With DFT (r2SCAN), we obtain for the (1 3 1) facet of Mo2B3 (Cmcm, No. 63) (B-terminated, with MoB, B and Mo beneath) a specific surface energy of 1.72 J/m2. With DFT (r2SCAN), we obtain for the (1 1 1) facet of AgF (Pm-3m, No. 221) (terminated by a half layer of F, with Ag beneath) a specific surface energy of 0.50 J/m2. Calculations on the (10-10) facet of Zr5Al4 (P6_3/mcm, No. 193) (Al-terminated, with Zr beneath) with DFT (r2SCAN) yield a specific surface energy of 1.72 J/m2. Calculations on the (010) surface of AgMgGaSe3 (Cm) (ending in AgMgGaSe3 over AgMgGaSe3) with r²SCAN+rVV10 yield a specific surface energy of 0.46 J/m2. Calculations on the (0 1 0) facet of Sr2PtHfO6 (P2_1/c, No. 14) (terminated by 2 O, with Sr2PtHfO2 beneath) with DFT (r2SCAN) yield a specific surface energy of 1.69 J/m2. Calculations on the (1 1 2) facet of SnF4 (I4_1/amd, No. 141) (F-terminated, with F and Sn beneath) with DFT (r2SCAN) yield a specific surface energy of 0.19 J/m2. Calculations on the (0001) facet of BiAlIrO6 (P-31c, No. 163) (terminated by a half layer of Bi, with 3 O beneath) with DFT (r2SCAN) yield a specific surface energy of 0.71 J/m2. Calculations on the (1 0 0) facet of FeCr2Te4 (C2/m, No. 12) (terminated by a half layer of Fe, with 2 Te beneath) with DFT (r2SCAN) yield a specific surface energy of 0.35 J/m2. With DFT (r2SCAN), we obtain for the (10-11) facet of 211 MAX phase V2AlC (terminated by a half layer of C, with Al beneath) a specific surface energy of 2.64 J/m2. Calculations on the (1 0 1) facet of CdZnTe2 (I-42d, No. 122) (terminated by a half layer of Te, with Zn beneath) with r²SCAN+rVV10 yield a specific surface energy of 0.62 J/m2. With r²SCAN+rVV10, we obtain for the (1 0 0) facet of Sr2SnSbAs (P2_1/m, No. 11) (SnSb-terminated, with Sr beneath) a specific surface energy of 0.40 J/m2. Calculations on the (1 0 -1) facet of CaCuCrS3 (P2_1/m, No. 11) (Ca-terminated, with S beneath) with DFT (r2SCAN) yield a specific surface energy of 0.79 J/m2. Calculations on the (1 1 1) facet of Mg2RuH6 (Fm-3m, No. 225) (MgH3-terminated, with Ru beneath) with DFT (r2SCAN) yield a specific surface energy of 0.49 J/m2. Calculations on the (5 1 0) facet of Ni3Pd7 (C2/m, No. 12) (Ni3Pd7-terminated, with Ni3Pd7 beneath) with DFT (r2SCAN) yield a specific surface energy of 1.52 J/m2. With DFT (r2SCAN), we obtain for the (1 0 1) facet of SrPt2Ge2 (P4/nmm, No. 129) (terminated by a half layer of Sr, with PtGe beneath) a specific surface energy of 1.01 J/m2. With r²SCAN+rVV10, we obtain for the (0 0 1) facet of La6Ir2TeSe3 (C2/m, No. 12) (terminated by a half layer of Te, with La beneath) a specific surface energy of 0.96 J/m2. With DFT (r2SCAN), we obtain for the (0 0 1) facet of SmRu2B2 (Fddd, No. 70) (Ru-terminated, with SmB2 beneath) a specific surface energy of 2.18 J/m2. With DFT (r2SCAN), we obtain for the (0 0 1) facet of tetragonal Ru2Sn3 (terminated by a half layer of Ru, with 2 Sn beneath) a specific surface energy of 1.60 J/m2. With r²SCAN+rVV10, we obtain for the (101) surface of VF5 (Pnma) (ending in 3 F over V (out of VF), 2 F, 2 F, F (out of VF), VF2 and F) a specific surface energy of 0.13 J/m2. Calculations on the (1 0 1) facet of HfIn (P4/mmm, No. 123) (HfIn-terminated, with HfIn beneath) with DFT (r2SCAN) yield a specific surface energy of 1.33 J/m2. Calculations on the (10-10) surface of C40 TaSi2 (P6422) (ending in half a plane of Ta over 2 Si) with DFT (r2SCAN) yield a specific surface energy of 2.40 J/m2. Calculations on the (10-10) facet of LaCo3Ga2 (P6/mmm, No. 191) (terminated by a half layer of Co, with Co beneath) with DFT (r2SCAN) yield a specific surface energy of 1.50 J/m2. Calculations on the (1 2 1) facet of Ba7Ge6 (Pnma, No. 62) (terminated by Ba (out of BaGe), with Ba, a half layer of Ba4Ge4, Ba3Ge, Ge, Ge (out of BaGe) and Ba beneath) with DFT (r2SCAN) yield a specific surface energy of 0.57 J/m2. With DFT (r2SCAN), we obtain for the (1 1 1) facet of CsCl-type PrCd (terminated by a half layer of Cd, with Pr beneath) a specific surface energy of 0.98 J/m2. With DFT (r2SCAN), we obtain for the (10-11) facet of HfNbC2 (R-3m, No. 166) (terminated by a half layer of Hf, with C beneath) a specific surface energy of 3.06 J/m2. With DFT (r2SCAN), we obtain for the (1 3 0) facet of Sc3IrO (Cmcm, No. 63) (Ir-terminated, with Sc beneath) a specific surface energy of 1.28 J/m2. Calculations on the (1 0 1) facet of Rb2MoS4 (Pnma, No. 62) (terminated by 2 S, with Rb beneath) with r²SCAN+rVV10 yield a specific surface energy of 0.28 J/m2. With DFT (r2SCAN), we obtain for the (1 0 0) facet of keatite (SiO2) (P4_32_12, No. 96) (O-terminated, with Si and O beneath) a specific surface energy of 2.13 J/m2. Experimentally, SiO2 (phase not stated) has a mean surface energy of 0.307 J/m² (silica). Calculations on the (0 0 1) facet of Zr4NiP (P4/mcc, No. 124) (terminated by a half layer of NiP, with 4 Zr beneath) with DFT (r2SCAN) yield a specific surface energy of 1.83 J/m2. Calculations on the (2 0 1) facet of La4Bi2S9 (Pnma, No. 62) (LaS-terminated, with S and La beneath) with r²SCAN+rVV10 yield a specific surface energy of 0.83 J/m2. With r²SCAN+rVV10, we obtain for the (1 0 0) facet of RbNaS (P4/nmm, No. 129) (terminated by a half layer of RbNaS, with RbNaS beneath) a specific surface energy of 0.53 J/m2. With r²SCAN+rVV10, we obtain for the (1 0 0) facet of BaBi2S4 (Cmcm, No. 63) (BaBi2S4-terminated, with BaBi2S4 beneath) a specific surface energy of 0.66 J/m2.